Simulation summary

C$_{11}$H$_8$IN$_3$O (P$\bar{1}$)
functional: r²SCAN+rVV10
distance to the convex hull: 281 meV/atom
cohesive energy E$_c$: 5.13 eV/atom
ρ$_{calc}$: 2.10 g/cm³
ΔE$_f$ with SOC: -0.035 eV/atom

SrIrAl$_{11}$ (C2/m)
functional: r2SCAN
Re(ε) at 633 nm: -17
imaginary part of the dielectric constant at a wavelength of 633 nm: 31

Ni$_4$Cu$_3$Ga$_2$ (P$\bar{3}$m1)
functional: r2SCAN
ΔE$_f$: -0.19 eV/atom

VWFe2 (P4/mmm)
functional: r2SCAN
ħω_p: 4.43 eV
Fermi-surface rms average of v$_F$: 3.58 ×10⁵ m/s
figure of merit ρ$_{0λ}$: 10.4 ×10⁻¹⁶ Ω m²
smallest intraband plasma frequency: 3.90 eV
max. plasma freq.: 4.67 eV
best-axis ρλ: 9.49 ×10⁻¹⁶ Ω m²

Li8GeO6 (P63cm)
functional: r2SCAN
m$_e$* in the ab plane: 0.65 m0
electron effective mass along c: 0.61 m0

ordered Na$_{0.75}$Li$_{0.25}$At (Cmmm)
functional: r²SCAN+rVV10
energy separation between the two highest valence bands: 0.00 eV

Y4Ni3MnO12 (P-1)
functional: r²SCAN+U
number of electrons in occupied 2p states per O atom: 5.0
centre of gravity of the occupied O 2p states with respect to the top of the valence band: -2.81 eV

CsLiCrO$_4$ (P2$_1$/c)
functional: r²SCAN shifted to the HSE06 gap
threshold energy for direct absorption of 1 per micrometer: 4.58 eV
calculated E$_{onset}$ − E$_g$: 0.07 eV
threshold energy for direct absorption of 10 per micrometer: 4.64 eV
absorption coefficient at 589 nm from direct transitions: 0.00 per μm
theoretical maximum power conversion efficiency of a 0.5 μm thick solar cell from direct absorption: 0.0 %

YCoSn2 (Immm)
functional: r2SCAN
bare conduction-electron plasma energy E$_p$: 2.57 eV
minimum Drude plasma frequency over polarization directions: 1.42 eV
lowest plasmon frequency: 14.88 eV
solar absorptance at zero transmittance: 49 %
luminous transmittance of a 10 nm thick film: 25 %
spectral extent of optical hyperbolicity: 0.00 eV

YZrRh$_2$ (P4/mmm)
functional: r2SCAN
principal component of the electric field gradient at the yttrium site: 4.78 ×10²¹ V/m²
Y quadrupolar asymmetry parameter η$_Q$: 0.00
principal component of the electric field gradient at the zirconium site: -1.10 ×10²¹ V/m²
Zr quadrupolar asymmetry parameter η$_Q$: 0.00
magnitude of the Zr quadrupole coupling constant: 4.69 MHz
highest pure quadrupole resonance frequency of zirconium: 1.41 MHz

(N$_2$H$_5$)$_4$(P$_4$O$_{12}$) (P$\bar{1}$)
functional: r²SCAN+rVV10
modulus of elasticity in shear: 10.9 GPa
Young's modulus: 28.7 GPa
Poisson's ratio: 0.32
ρ$_{calc}$: 1.90 g/cm³
bulk modulus: 24.7 GPa
universal anisotropy: 1.7

Sr2AgIn (Fm-3m)
functional: r2SCAN
V/N: 31.8 Å3/atom